Computed values

Calculations on BaYZn2Ge2 in P63/mmc with DFT-r2SCAN yield an interband ε2 (3 eV) of 12 and an interband ε2 (5 eV) of 8.5. Calculations on ScLaTe3 in No. 62 with r2SCAN+rVV10 shifted to the HSE06 gap yield a calculated onset above band gap of 0.18 eV, an onset of direct absorption at 10 per μm of 2.02 eV, a direct absorption at 589 nm of 13 per μm and an efficiency of an ideal solar cell 0.5 μm thick by direct absorption of 27.7 %. Calculations on ScTl4Br7 in No. 12 with DFT-HSE06 yield a calculated least direct gap of 3.28 eV, a calculated band gap with spin-orbit coupling of 3.04 eV and a calculated least direct gap with spin-orbit coupling of 3.24 eV. Calculations on Cs3BaTc2O8 in P-3m1 with DFT-r2SCAN yield a magnetic moment of 0.21 μB/atom. With DFT-r2SCAN, we obtain for In2Au9La3 in No. 71 a resistivity times mean free path along worst axis of 25.1 ×10⁻¹⁶ Ω m². With r2SCAN+rVV10, we obtain for ZnLa3N in No. 127 a mean Bader basin volume (La) of 25.9 Å³, a mean Bader basin volume (Zn) of 35.1 Å³ and a mean Bader basin volume (N) of 14.9 Å³. Calculations on SnZn8Mg3 in No. 156 with DFT-r2SCAN yield a states at Fermi level with spin-orbit coupling of 0.24 per eV per atom. Calculations on C11H16O5 in No. 2 with r2SCAN+rVV10 yield a calculated least direct gap of 3.80 eV. With DFT-r2SCAN, we obtain for Nb3Ag2TeSe6 in No. 38 an interband ε2 (3 eV) of 11 and an interband ε2 (5 eV) of 11. With r2SCAN+U, we obtain for In2GaCrO6 in R3 a bulk over shear modulus of 2.20, a longitudinal sound speed of 6.77 km/s, a transverse sound speed of 3.60 km/s, a mean sound speed of 4.02 km/s, a Debye temperature of 538 K and a minimum lattice thermal conductivity of 1.6 W/(m K). With DFT-r2SCAN, we obtain for Y4PdPt3 in Pm a mean interband ε2 from 800 to 2500 nm of 33. Calculations on AuAg4La in No. 216 with DFT-r2SCAN yield a nearest neighbours (Ag–Ag) of 2.76 Å, a nearest neighbours (Ag–Au) of 3.26 Å and a nearest neighbours (La–Ag) of 3.26 Å. With r2SCAN+rVV10 shifted to the HSE06 gap, we obtain for C8H12N2S4 in No. 14 an onset of direct absorption at 1 per μm of 4.86 eV, a calculated onset above band gap of 0.00 eV, an onset of direct absorption at 10 per μm of 4.96 eV, a direct absorption at 589 nm of 0.00 per μm and an efficiency of an ideal solar cell 0.5 μm thick by direct absorption of 0.0 %. With r2SCAN+U, we obtain for CrGaAg2F8 in No. 65 an other spins edge below the valence band top of 0.19 eV and an other spins edge above the conduction band bottom of 0.04 eV. Calculations on PtRh3Ba8 in No. 166 with r2SCAN+rVV10 yield a colour CIELAB (L*) of 71, a colour CIELAB (a*) of -2, a colour CIELAB (b*) of 2 and a colour CIELAB (C*) of 3. Calculations on NiSr2H6 in No. 64 with DFT-r2SCAN yield a quadrupole coupling size (Ni) of 11.0 MHz and a highest NQR line (Ni) of 5.55 MHz. With r2SCAN shifted to the HSE06 gap, we obtain for K2BaCuN6O12 in No. 69 a calculated onset above band gap of 0.07 eV, an onset of direct absorption at 10 per μm of 4.36 eV, a direct absorption at 589 nm of 0.00 per μm and an efficiency of an ideal solar cell 0.5 μm thick by direct absorption of 4.1 %. Calculations on Cu3Pd2La2 in No. 12 with DFT-r2SCAN yield an electrons per atom (filled shells, La 5d) of 2.2, a band centre from the Fermi level (filled shells, La 5d) of -2.42 eV, an electrons per atom (filled shells, La 4f) of 0.2, a band centre from the Fermi level (filled shells, La 4f) of -2.28 eV, an electrons per atom (filled shells, Pd 4d) of 9.3 and a band centre from the Fermi level (filled shells, Pd 4d) of -3.24 eV. With DFT-r2SCAN, we obtain for ZnAu2O4 in I41/amd an electron mass (in the ab plane) of 0.60 m_e and an electron mass (along c) of 4.3 m_e. Calculations on TiMn3Ca3SrO12 in No. 38 with DFT-HSE06 yield a calculated band gap of 1.91 eV. With DFT-r2SCAN, we obtain for Zr2Y3CaN6 in No. 12 a reflectance (450 nm) of 24 %, a reflectance (550 nm) of 22 %, a reflectance (633 nm) of 15 % and a reflectance (650 nm) of 14 %. Calculations on CsLiMo3O10 in Pnma with r2SCAN shifted to the HSE06 gap yield an onset of direct absorption at 1 per μm of 4.39 eV, a calculated onset above band gap of 0.22 eV, an onset of direct absorption at 10 per μm of 4.61 eV, a direct absorption at 589 nm of 0.00 per μm and an efficiency of an ideal solar cell 0.5 μm thick by direct absorption of 0.0 %. Calculations on HfTaCAs in P-3m1 with DFT-r2SCAN yield a field gradient Vzz (Hf) of 2.75 ×10²¹ V/m², a field gradient's asymmetry (Hf) of 0.00, a quadrupole coupling size (Hf) of 224 MHz, a highest NQR line (Hf) of 48.1 MHz, a field gradient Vzz (Ta) of -3.83 ×10²¹ V/m² and a field gradient's asymmetry (Ta) of 0.00. With r2SCAN+rVV10, we obtain for Zr6Rb4BCl18 in No. 12 an electron density of states mass of 6.8 m_e, an effective density of conduction states at 300 K of 4.5e+20 per cm³, a distance to the next conduction band of its spin of 1.14 eV, a distance to the conduction bottom of the other spin of 1.07 eV, a hole mass of 10 m_e and a hole density of states mass of 5.4 m_e. Calculations on InPbLiCl6 in No. 163 with r2SCAN shifted to the HSE06 gap + spin-orbit coupling yield an onset of direct absorption at 1 per μm of 3.83 eV, a calculated onset above band gap of 0.03 eV, an onset of direct absorption at 10 per μm of 4.07 eV, a direct absorption at 589 nm of 0.00 per μm and an efficiency of an ideal solar cell 0.5 μm thick by direct absorption of 0.2 %. With DFT-r2SCAN, we obtain for Rh2DySi2 in No. 139 a resistivity times mean free path along worst axis of 19.1 ×10⁻¹⁶ Ω m². With DFT-r2SCAN, we obtain for In5HfSc6 in No. 71 a resistivity times mean free path along worst axis of 38.2 ×10⁻¹⁶ Ω m² and a spin polarisation of current of 3 %. Calculations on V2MgAg2BaO8 in No. 147 with DFT-r2SCAN yield a bulk over shear modulus of 2.53, a longitudinal sound speed of 5.15 km/s, a transverse sound speed of 2.62 km/s, a mean sound speed of 2.94 km/s, a Debye temperature of 367 K and a minimum lattice thermal conductivity of 1.0 W/(m K). Calculations on Cs6U5O28As4 in No. 2 with DFT-r2SCAN yield an energy above hull of 0.0 meV/atom, a cohesive energy of 5.39 eV/atom, a density of 5.56 g/cm³ and a formation energy with spin-orbit coupling of -2.555 eV/atom. Calculations on La2NICl2 in No. 12 with DFT-HSE06 yield a calculated least direct gap of 3.20 eV, a calculated band gap with spin-orbit coupling of 2.97 eV and a calculated least direct gap with spin-orbit coupling of 3.05 eV. Calculations on SnTi2CaO6 in No. 38 with DFT-HSE06 yield a calculated band gap of 2.87 eV. With r2SCAN+rVV10, we obtain for Tl2PbSe2O8 in No. 166 an electron density of states mass of 1.1 m_e, an effective density of conduction states at 300 K of 2.8e+19 per cm³, a distance to the next conduction band of 0.10 eV, a hole mass of 2.8 m_e, a hole density of states mass of 8.6 m_e and an effective density of valence states at 300 K of 6.3e+20 per cm³.